At the r2SCAN level, Bi1 Mn2 Te1 in P-6m2, hexagonal shows a states at the Fermi level of 0.26 per eV per atom.

According to r2SCAN+rVV10 shifted to the HSE06 gap, C11H11ClN2O3 in P-1, triclinic has a refractive index at 589 nm (at 29° from a) of 1.54, a refractive index at 589 nm (at 35° from b) of 1.89 and a refractive index at 589 nm (at 47° from c) of 1.98.

According to r2SCAN, MnNi9Zn2 in P4/mmm has a mean Bader charge (Mn) of 0.69 e, a mean Bader charge (Ni) of -0.15 e and a mean Bader charge (Zn) of 0.31 e.

At the r2SCAN level, Ti4W2Ge5 in Ibam shows a nearest neighbours (Ti–Ge) of 2.47 Å, a nearest neighbours (W–Ge) of 2.59 Å and a nearest neighbours (Ge–Ge) of 2.60 Å.

According to r2SCAN, Ge1 Pd1 Sc1 in P-62m, hexagonal has an interband ε2 (0.5 eV) of 39, an interband ε2 (0.75 eV) of 23, an interband ε2 (1 eV) of 16, an interband ε2 (1.25 eV) of 15, an interband ε2 (1.5 eV) of 15 and an interband ε2 (2 eV) of 17.

At the r2SCAN level, Cs2 F6 Rb1 Tl1 in Fm-3m, cubic shows an energy above hull of 7 meV/atom, a cohesive energy of 3.60 eV/atom, a density of 5.02 g/cm³ and a formation energy with spin-orbit coupling of -2.644 eV/atom.

At the r2SCAN level, Ag3 Au1 Ca3 in R-3, rhombohedral shows a mean Bader charge (Ca) of 1.38 e, a mean Bader charge (Ag) of -0.97 e and a mean Bader charge (Au) of -1.24 e.

According to r2SCAN+rVV10 shifted to the HSE06 gap, C16H24CoN6O12 in P-1, triclinic has a refractive index at 589 nm (at 42° from b) of 1.46, a refractive index at 589 nm (at 34° from a) of 1.73 and a refractive index at 589 nm (at 21° from c) of 1.80.

According to r2SCAN shifted to the HSE06 gap, Gd1 O16 P4 Y3 in Cm, monoclinic has a refractive index at 589 nm (at 41° from c) of 1.67, a refractive index at 589 nm (along b) of 1.67 and a refractive index at 589 nm (at 49° from a) of 1.74.

According to r2SCAN, La12Ir6Sn in Im-3 has a states at the Fermi level of 0.49 per eV per atom.

At the r2SCAN+U level, F6 Ni1 Pa1 in Fm-3m, cubic shows a nearest neighbours (Ni–F) of 2.00 Å and a nearest neighbours (Pa–F) of 2.20 Å.

According to r2SCAN+rVV10, TeSeO4 in Pmmn has a hole density of states mass of 2.3 m_e, an effective density of valence states at 300 K of 8.6e+19 per cm³ and a distance to the next valence band of 0.00 eV.